First-principles data

Boltzmann equation in PBEsol, with Ag's mass set to 6.9 gives AgAlTe2 in I-42d (temperature: 300, grain: 20, mass of: Ag, mass: 6.9) a share of the lattice thermal conductivity that is tunnelling between modes at 300 K by the Boltzmann equation in PBEsol, with one element's mass changed of 1.76 %, a share of the heat-carrying phonons' scattering that is by four-phonon collisions at 300 K by the Boltzmann equation in PBEsol, with one element's mass changed of 24.9 %, a free path beyond which half of the heat is carried at 300 K by the Boltzmann equation in PBEsol, with one element's mass changed of 82.3 nm, a lattice thermal conductivity along a at 300 K by the Boltzmann equation in PBEsol, with one element's mass changed of 5.27 W/(m K), a lattice thermal conductivity along b at 300 K by the Boltzmann equation in PBEsol, with one element's mass changed of 5.27 W/(m K) and a lattice thermal conductivity along c at 300 K by the Boltzmann equation in PBEsol, with one element's mass changed of 4.48 W/(m K).